crystal, symmetry, system, method, remark, result
pristine (-111) facet of m-HfO2, -, "C atom (in CF; bonded to F, and to O and Hf of the surface) of reacted CF2 (split into CF (on Hf and O) and F (on Hf)), surface coverage 0.76 nm⁻²", r²SCAN ΔSCF on r²SCAN+rVV10 geometries, not checked against measurements; other products may be lower, C 1s initial-state shift vs. C bound to 2 F in CF2(g) -1.41 eV
h-boron nitride, -, "pair made of substitutional C on the N site and substitutional Mg on the B site, at the measured lattice, charge 0, atom: C with 2 B at 1.47 Å and 1 Mg at 2.11 Å, part of the defect", r²SCAN ΔSCF, such values missed their lab check, C 1s initial-state CLS vs. C_N (q = -1) 4.77 eV
alpha-gallium nitride, -, "pair made of substitutional Mn on the Ga site and substitutional P on the N site, charge state +1, Cs symmetry, close to C3v", PBEsol at r²SCAN's lattice, -, d(P–Mn) at the defect 2.160 angstrom
amorphous indium gallium zinc oxide with an atomic ratio of In:Ga:Zn = 1:3:6, -, "Ga atom (with a share of the trapped electrons; neighbours O at 1.86, 1.87 and 1.87 Å; nearest metal Zn at 2.61 Å; 1.63 Å from the defect) at an O vacancy (charge 0; the missing O was bonded to 1 Ga and 3 Zn; nearest metals Ga at 1.6 Å, Zn at 1.7 Å, Zn at 1.8 Å, Zn at 2.7 Å and Zn at 3.0 Å)", r²SCAN, not checked against measurements; a learned potential made the glass; with the core hole its sign may differ, initial-state chemical shift of the Ga 1s binding energy from its mean in the defect-free film -0.08 eV; initial-state Ga 1s core-level binding energy shift relative to the same atom in the defect-free structure 0.12 eV
LiF(100), -, "ligand transfer F* + SiCl4 → Cl* + SiFCl3, which hands Cl to a top Li atom (originally bonded to 5 F), 1.18 nm² cell", rev-vdW-DF2//r²SCAN+rVV10, not checked against measurements, ΔE_ads before reaction (negative if bound) -0.30 eV; ΔE_rxn (separated reactants → separated products) -0.12 eV; energy of the adsorbed product state with respect to the separated reactants -0.41 eV; reaction energy of the product desorption step 0.29 eV
antipolar o-Hf0.5Zr0.5O2 (Pbca) with 3.12% of cation sites occupied by Mg and 6.25% by Ta, -, "zero pressure, one Zr15Hf14Ta2MgO64 SQS", r²SCAN, not checked against measurements, "smallest pseudocubic lattice constant 5.013 angstrom; pseudocubic lattice parameter bpc, with apc ≤ bpc ≤ cpc 5.070 angstrom; longest cell edge in the pseudocubic setting 5.237 angstrom"
hexagonal Al1 N1 Ti2, No. 194, "vacancy-mediated Bi diffusion, substituting for Al, as a complex with a vacant Al site", r²SCAN, this method missed its lab check, Ea for diffusion at constant cv 0.29 eV
Ru(0001) with a quarter monolayer of atomic oxygen adsorbed at hcp hollows in a (2×2) arrangement, -, "C atom (in C12H9Co2O6; bonded to C and 2 Co, and to 2 Ru of the surface) of reacted dicobalt hexacarbonyl tert-butylacetylene (split into C12H9Co2O6 (on O and Ru) and H (on Ru)), surface coverage 0.57 nm⁻²", RPBE ΔSCF on r²SCAN+rVV10 geometries, "its lab check passed, but had no case like this; other products may be lower", "C 1s binding energy (referenced to the Fermi level, calibrated to one measured line) 283.99 eV"